1. Rb2ScAgF6 [R-3, no. 148]: DFT-r2SCAN cell parameter a 6.266 Å, lattice parameter c 15.05 Å